the (101) Ti₄NbGe₃ surface (space group I4/mcm, tetragonal) (slab thickness = 11.3 Å) was studied in HISS (remark: doubtful: it includes the strain energy of another functional's geometry), where its surface energy per unit area equals 1.95 J m⁻².

Within GGA-PBEsol, the (101) CrIr surface (space group P4/mmm, tetragonal) (slab thickness = 8.6 Å) is found to have a surface energy per unit area of 2.76 J m⁻².